First-principles data

## rutile TiO2 in P42/mnm, (100) surface, 13.8 Å film
DFT (PBE) results
E_surf: 0.59 J/m2
measured: TiO2 (rutile, P42/mnm): mean surface energy 2.2 J/m² (anhydrous surface)

## ordered W0.5Mo0.5GeSi in Cmmm, (010) facet, 8.1 Å film
PET-OMAD-S (machine-learned potential) results
E_surf: 1.91 J/m2

## LiYS2 in R-3m, (11-20) facet, 7.7 Å film
DFT (PBE) results
remark: doubtful: it includes the strain energy of another functional's geometry
E_surf: 0.82 J/m2

## Hf2S in P63/mmc, (10-10) facet, 5.9 Å film
SevenNet-0 (machine-learned potential) results
E_surf: 1.52 J/m2

## α-NiS, (10-10) facet, 5.9 Å film
DFT-LDA results
remark: doubtful: it includes the strain energy of another functional's geometry
E_surf: 0.79 J/m2

## CoNiSi4 in R-3m, (11-20) facet, 7.5 Å film
DFT (PBE) results
remark: doubtful: it includes the strain energy of another functional's geometry
E_surf: 1.43 J/m2

## Ag2Se in Cmcm, (010) facet, 7.8 Å film
DFT (PBE) results
remark: doubtful: it includes the strain energy of another functional's geometry
E_surf: 0.11 J/m2

## akimotoite (MgSiO3) in R-3, (11-20) surface, 7.1 Å film
PBE+D3 results
remark: doubtful: it includes the strain energy of another functional's geometry
E_surf: 1.86 J/m2

## antifluorite Rb2S in Fm-3m, (111) surface, 9.0 Å film
PBE+D4 results
remark: doubtful: it includes the strain energy of another functional's geometry
E_surf: 0.16 J/m2

## IrPd2NiGe2 in P21/m, (010) facet, 3.8 Å film
SevenNet-0 (machine-learned potential) results
E_surf: 1.37 J/m2

## rock-salt KF, (110) facet, 5.6 Å film
PW91 results
remark: doubtful: it includes the strain energy of another functional's geometry
E_surf: 0.41 J/m2

## Sr2TiSnO6 in I4/m, (100) facet, 11.1 Å film
DFT-LDA results
E_surf: 1.34 J/m2

## LuYO3 in P3m1, (11-20) facet, 7.2 Å film
DFT (PBE) results
E_surf: 1.38 J/m2

## tetragonal CrB in I41/amd, (110) facet, 5.1 Å film
DFT-LDA results
remark: doubtful: it includes the strain energy of another functional's geometry
E_surf: 3.61 J/m2

## Zr2IrAuSn2 in R3m, (11-20) facet, 6.8 Å film
MACE-MPA-0 (machine-learned potential) results
E_surf: 1.35 J/m2

## AlIn5As6 in Cm, (010) facet, 6.4 Å film
DFT (PBE) results
remark: doubtful: it includes the strain energy of another functional's geometry
E_surf: 0.50 J/m2